compound, symmetry, system, method, remark, result
Mg2C, Fm-3m, "Mn substituting for Mg, 1 in 32", DFT (LDA), -, net magnetic moment of the simulation cell (spin only) 5.001 μ_B; largest local magnetic moment (spin contribution) 3.720 μ_B
6H-SiC, P63mc, "Te substituting for Si (site 1 of 3), 1 in 24", r2SCAN+rVV10, doubtful, net magnetic moment of the simulation cell (spin only) 0.361 μ_B; largest local magnetic moment (spin contribution) 0.031 μ_B
trigonal MgMnO6Te, No. 149, "neutral tellurium interstitial, supercell size: 27 atoms", DFT-PBEsol, not the ground state, net magnetic moment of the simulation cell (spin only) 7 μ_B; largest local magnetic moment (spin contribution) 2.224 μ_B
tetragonal Br6NaRb2Sc, No. 87, "neutral interstitial hydrogen atom, supercell size: 30 atoms", DFT (LDA), -, net magnetic moment of the simulation cell (spin only) 1 μ_B; largest local magnetic moment (spin contribution) 0.618 μ_B
CsSnSb, P63mc, "Si substituting for Sb, 1 in 8", DFT-PBEsol, doubtful, net magnetic moment of the simulation cell (spin only) 0.223 μ_B; largest local magnetic moment (spin contribution) 0.029 μ_B
cubic calcium fluosilicate, No. 225, "neutral silicon vacancy defect, supercell size: 32 atoms", DFT (LDA), -, net magnetic moment of the simulation cell (spin only) 4 μ_B; largest local magnetic moment (spin contribution) 0.589 μ_B
hexagonal Br2ITl, No. 194, "substitutional sulfur impurity at the iodine site, substitution level 1/8", DFT-r2SCAN, -, net magnetic moment of the simulation cell (spin only) 1 μ_B; largest local magnetic moment (spin contribution) 0.567 μ_B
trigonal Mo2Te8VW, No. 156, "neutral tellurium vacancy defect (site 2 of 8), supercell size: 36 atoms", r2SCAN+rVV10, -, net magnetic moment of the simulation cell (spin only) 5.062 μ_B; largest local magnetic moment (spin contribution) 1.241 μ_B
rhombohedral zinc monoxide, No. 160, "neutral zinc vacancy defect (site 2 of 3), supercell size: 24 atoms", DFT-r2SCAN, -, net magnetic moment of the simulation cell (spin only) 1.947 μ_B; largest local magnetic moment (spin contribution) 0.395 μ_B
chalcopyrite zinc silicon diarsenide, -, "substitutional niobium impurity at the zinc site, with 6.25% niobium", DFT-PBEsol, -, net magnetic moment of the simulation cell (spin only) 1 μ_B; largest local magnetic moment (spin contribution) 0.526 μ_B
tetragonal MgO2V, No. 141, "substitutional strontium impurity at the magnesium site, substitution level 1/8", LAK, -, net magnetic moment of the simulation cell (spin only) 0.001 μ_B; largest local magnetic moment (spin contribution) 2.554 μ_B
MgCdZnO3, C2/m, "Ag substituting for Mg, 1 in 6", DFT-r2SCAN, -, net magnetic moment of the simulation cell (spin only) 1 μ_B; largest local magnetic moment (spin contribution) 0.429 μ_B
BaNiO3, P63mc, "Ti substituting for Ba, 1 in 6", PBEsol+SOC, -, net magnetic moment of the simulation cell (spin only) 2.002 μ_B; largest local magnetic moment (spin contribution) 0.437 μ_B; largest orbital moment magnitude on any atom 0.031 μ_B
orthorhombic CsMgRbSn, No. 38, "neutral magnesium-on-tin antisite (site 1 of 2), supercell size: 32 atoms", optB86b-vdW, "doubtful: the moment doesn't fit the electron count, so bands are partly filled on this k-mesh", net magnetic moment of the simulation cell (spin only) 1.476 μ_B; largest local magnetic moment (spin contribution) 0.069 μ_B
Cs2VBr6, Fm-3m, "Se substituting for Br, 1 in 24", HSEsol, -, net magnetic moment of the simulation cell (spin only) 3 μ_B; largest local magnetic moment (spin contribution) 1.084 μ_B
orthorhombic ordered Cd0.5Zn0.5S0.25Se0.75, No. 38, "substitutional bismuth impurity at the selenium site (site 2 of 2), substitution level 1/12", r2SCAN+D3(BJ), -, net magnetic moment of the simulation cell (spin only) 1 μ_B; largest local magnetic moment (spin contribution) 0.242 μ_B